Within transition-state theory on r2SCAN+rVV10, Mo(CO)6 adsorbed on a full inhibitor layer of 2,2,6,6-tetramethyl-3,5-heptanedione (enol) (bound by Hthd → C11H19O2* + ½ H2; 1.3 per nm²), less one molecule per cell, on pristine Mo(110) (in-plane cell area 1.54 nm²) (remark: not checked against measurements; the adsorbed molecule has taken so much charge that it has all but reacted; with estimated vibrations) is found to have an Arrhenius parameter Ea of molecular desorption at 250 °C of 5.50 eV, a log10 of the pre-exponential factor for molecular desorption in s⁻¹ at 250 °C of 20.5, a log10 of the molecular desorption rate constant in s⁻¹ at 150 °C of -44.9, a log10 of the molecular desorption rate constant in s⁻¹ at 250 °C of -32.4 and a log10 of the molecular desorption rate constant in s⁻¹ at 350 °C of -23.9.
Diffusion of the Al(Ni)-V(Ni) complex in Ni (path: the lowest for long-range travel) was studied in RPBE (remark: a rival form or path lies close; this method missed its lab check), where its activation energy for migration under hydrostatic strain, volume change -1.5% equals 1.114 eV, its activation energy for migration under hydrostatic strain, volume change +1.5% equals 1.050 eV, its migration energy at -2% biaxial strain in the (111) plane for the most favorable orientation equals 1.123 eV, its migration energy at +2% biaxial strain in the (111) plane for the most favorable orientation equals 1.022 eV, its activation energy for migration in the most favorable orientation, uniaxially stressed along [100] to -1% strain equals 1.047 eV and its activation energy for migration in the most favorable orientation, uniaxially stressed along [100] to +1% strain equals 1.013 eV.
Within harmonic transition-state theory on optB88-vdW//rev-vdW-DF2, the reaction C2H4* → CH2CH* + H* on Ir(111) precovered with 3.9 C per nm² (1.03 nm² cell) (remark: the same calculation in rev-vdW-DF2 missed its lab check on clean surfaces' barriers; the search may have missed a lower arrangement of the layer) is found to have a log10 of the forward rate constant in s⁻¹ at 200 °C of 7.8, a log10 of the forward rate constant in s⁻¹ at 300 °C of 8.7 and a log10 of the forward rate constant in s⁻¹ at 400 °C of 9.3.
A Xe atom (no bond to the surface) of reacted XeF2 (split into Xe (with no bond to the surface) and 2 × F (on Al)) on amorphous Al2O3 bearing 7.2 OH groups per square nanometer (0.90 nm⁻² coverage) was studied in PBEsol ΔSCF on r2SCAN+rVV10 geometries (remark: not checked against measurements; one small patch, and a learned potential made the glass; the surface is metastable, as it has a lower form; other products may be lower), where its ΔBE(Xe 3d5/2) vs. gas-phase XeF2 (reference Xe bonded to 2 F) equals -3.85 eV.
Within r²SCAN, an O atom (bonded to 1 In and 3 Ga; 2.88 Å from the defect) at interstitial H (charge +1; as a hydroxyl; nearest metals In at 2.5 Å, In at 2.7 Å, Ga at 2.7 Å, Ga at 2.9 Å and In at 3.1 Å) in amorphous InGaZnO4 (remark: such values missed their lab check; a learned potential made the glass) is found to have a ¹⁷O quadrupole coupling C_Q (eQV_zz/h) of -2.37 MHz and a ηQ of 0.83.
Within LAK, MnP-type ZrTe (space group Pnma) (relaxed using the r2SCAN functional, b the shortest axis and a the longest) is found to have an average Fermi velocity of 3.45 ×10⁵ m/s.
orthorhombic Pca2₁ ZrO2 (biaxially strained (-2%) (011) film, monodomain state, direction 1 the long axis and direction 3 the polar axis, with P measured from fluorite) was studied in LDA (remark: not checked against measurements), where its elastic modulus C44 equals 86 GPa, its elastic modulus C55 equals 101 GPa and its elastic modulus C66 equals 141 GPa.
Within transition-state theory on ωB97M-V//r2SCAN+rVV10, the reaction [C5H9O2]* + HfCl4 → Cl* + [C5H9O2]HfCl3 at a full inhibitor layer of pivalic acid (bound by tBuCOOH + OH* → C5H9O2* + H2O; 2.8 per nm²) on amorphous SiO2 surface bearing 4.1 OH groups per nm² (surface cell area 1.45 nm², p = 10 Pa) (remark: not checked against measurements; a higher saddle may lie on the way; one patch of a glass that a learned potential made; the slab has a lower form; with estimated vibrations) is found to have a log10(r_net / s⁻¹) per site at 150 °C, competing reactions neglected of -3.3, a log10(r_net / s⁻¹) per site at 250 °C, competing reactions neglected of -1.1 and a log10(r_net / s⁻¹) per site at 350 °C, competing reactions neglected of -1.0.
Within PBEsol ΔSCF on r2SCAN+rVV10 geometries, a surface N atom (bonded to 2 H and Si, and to Hf of the adsorbate; donating an H bond to N; level with the adsorbate-free surface's top heavy atom) beside intact adsorbed Hf(OEt)4 on β-Si3N4 (0001) with surface densities of 6.0 nm⁻² for NH2 and 6.0 nm⁻² for NH (0.67 nm⁻² coverage) (remark: its lab check passed, but had no case like this) is found to have a N 1s core ionization energy (relative to the vacuum level of the surface with no adsorbate, calibrated using one experimental peak) of 402.38 eV and an EB(N 1s) − EB(substrate N 1s) of 1.83 eV.
rhombohedral Li8Pb3 (space group R-3m) (r²SCAN geometry) was studied in PBEsol + Boltzmann transport with a constant mean free path (remark: not checked against measurements), where its orbital MR (B ⊥ I, Bλ = 100 T nm, three-axis average) equals 2.1 %, its orbital MR (B ⊥ I, Bλ = 1000 T nm, three-axis average) equals 54 %, its ordinary (orbital) longitudinal magnetoresistance averaged over three axes at a field–mean-free-path product of 100 T nm equals 0.70 % and its ordinary (orbital) longitudinal magnetoresistance averaged over three axes at a field–mean-free-path product of 1000 T nm equals 24 %.
Within harmonic transition-state theory on optB88-vdW//rev-vdW-DF2, Al(C2H5)Cl(a) → Al(C2H5)(a) + Cl(a) on IrAl(110)-Al/Ir (remark: the same calculation in rev-vdW-DF2 missed its lab check on barriers) is found to have a log10 of the forward rate constant in s⁻¹ at 200 °C of 10.2, a log10 of the forward rate constant in s⁻¹ at 300 °C of 10.6, a log10 of the forward rate constant in s⁻¹ at 400 °C of 11.0 and a lg(k_rev/s⁻¹) at 300 °C, site-normalised, unit coverages of 12.1.
the reactant complex of the gas-phase reaction Al(CH3CH(CH3)O)(CH3)2 + Si(OH)(OSiH3)3 → Al(OSi(OSiH3)3)(CH3CH(CH3)O)(CH3) + CH4 (singlet; second reactant: a molecular model of a lone silanol; surface modeled: silica) was studied in PBE0-D3(BJ)//ωB97X-D3(BJ) (remark: not checked against measurements), where its relative enthalpy at 298 K (vs. separated reactants) equals -93.7 kJ mol⁻¹.
Within PBEsol, Cu self-diffusion along the Σ13 (510)[001] symmetric tilt grain boundary in fcc Cu (remark: the same calculation in r2SCAN missed its lab check) is found to have an Evf of Cu of 0.31 eV and a formation energy of the Cu self-interstitial atom (SIA) of 0.21 eV.
The etch step *NbO + *Cl → NbOCl(g) (the Nb is an adatom, and takes Cl from the terrace) on (110) surface of niobium carrying 4.9 Cl per nm² on the terrace (1.23 nm² slab cell) was studied in RPBE//r2SCAN+rVV10 (remark: not checked against measurements; the open-shell product is less sure), where its desorption energy of the volatile product equals 3.72 eV.
CCC(CH2)CO adsorbed on Ru(10-15) was studied in RPBE//rev-vdW-DF2 (remark: the same calculation in rev-vdW-DF2 missed its lab check), where its formation energy taking CH4(g), H2O(g) and H2(g) as reference states equals 7.08 eV.
Within PBEsol ΔSCF on HSE06 geometries, an O atom (bonded to 3 Hf at 2.01 to 2.13 Å; 0.1 Å from the defect's centre; 4.3 Å into the amorphous HfO2 from the interface) at an O vacancy (charge +2; 4.2 Å into the amorphous HfO2 from the interface) in a stack of Si(001) with an overlayer of HfO2 (remark: atoms' shifts narrowly missed their lab check; one small model of the interface; includes a wider rearrangement of the stack; atoms move off their sites; the defect has rebonded away from its first site; not converged with the cell's size) is found to have an O 1s BE shift (reference: mean peak position inside the amorphous HfO2, defect absent) of 0.73 eV, an initial-state contribution to the O 1s core-level shift relative to the mean line position inside defect-free amorphous HfO2 of 0.75 eV and an O 1s final-state shift, referenced to the mean peak position in the interior of the pristine amorphous HfO2 of -0.02 eV.
monoclinic HfO2 (space group P21/c) (baddeleyite structure, a < b < c, β = 100°, (110)[001] shear, all other stress components relaxed) was studied in HSE06 on r2SCAN geometries (remark: the same calculation in r2SCAN missed its lab check), where its ideal shear strength τ_max (estimated at the strain where the r2SCAN stress peaks) equals 9.95 GPa.
The reaction Si-H* + MoOCl4 → Si-(MoOCl4·H)* on Si(100)-2×1:H, with a single H on every dimer atom (in-plane cell area 1.18 nm²) was studied in rev-vdW-DF2//r2SCAN+rVV10 (remark: r2SCAN+rVV10 missed its lab check on barriers; an electron probably moves on adsorption; its electronic state is in doubt), where its Ea from the adsorbed state equals 0.73 eV.
Within r2SCAN + spin-orbit coupling, rutile-type IrO2 (r²SCAN geometry) is found to have an average Fermi velocity of 3.15 ×10⁵ m/s.
Within r²SCAN, a Si atom occupying a Ge lattice site in rutile GeO2 (space group P42/mnm) (energetically preferred configuration in each charge state) (remark: not checked against measurements) is found to have a V_rel (q = 0) of -4.7 Å^3, a biaxial strain coefficient of the formation energy, (001) plane, tensile strain positive, charge state q = 0 of 69 meV/% and a dE_f/dε (uniaxial stress ∥ [100], tensile ε > 0, q = 0) of 18 meV/%.
N2H4(ad) → 2 NH2(ad) on Rh(111) (NH precoverage: 7.9 nm⁻²) (slab cell with a surface area of 1.01 nm²) was studied in r2SCAN+rVV10//rev-vdW-DF2 (remark: the same calculation in rev-vdW-DF2 missed its lab check on clean surfaces' barriers; the layer rearranges into a higher form than its reference, and a lower one may exist; the barrier may be too high, as the path starts above the reactants' lowest state; the slab's lower magnetic state isn't used), where its activation barrier relative to the adsorbed reactant equals 0.84 eV and its reverse activation energy relative to the separately adsorbed products equals 1.30 eV.
Within HSE06, O-vacancy defect near the interface of an amorphous Al2O3 film on amorphous InGaZn4O7 (layer: amorphous Al2O3, distance from interface 2: 2.1 Å, bonded atoms: 3 Al) (remark: one site in one model; one charge is only metastable; a nearby site is lower; a lower state of another sort isn't counted; not converged with the cell's size; a lower structure may be missing; this method missed its lab check; includes rebonding) is found to have a ΔQ (+2/0) of 15.7 amu^½ Å.
Within r²SCAN, a Ga atom (bonded to 5 O; 3.89 Å from the defect) at interstitial H (charge -1; as H on metal; nearest metals Ga at 1.6 Å, Zn at 1.9 Å, Ga at 2.5 Å, Zn at 3.2 Å and Zn at 3.5 Å) in amorphous indium gallium zinc oxide with an atomic ratio of In:Ga:Zn = 1:3:6 (remark: not checked against measurements; a learned potential made the glass; usually not the lowest form at this charge; without the cell's charged background, about 0.2 eV higher per unit of positive charge; with the core hole its sign may differ) is found to have an initial-state Ga 1s core-level binding energy shift relative to the Ga average in the defect-free film of 0.02 eV and a Ga 1s binding energy shift without final-state effects, relative to the same atom in the absence of the defect of -0.04 eV.
Within CCSD(T)//ωB97X-D3(BJ), the gas-phase dissociative ionization e⁻ + ZrMe3 → ZrMe2 + CH3⁺ + 2 e⁻ (remark: not checked against measurements; a ground state's spin is unsure) is found to have an Eth (thermochemical, 0 K) of 13.03 eV.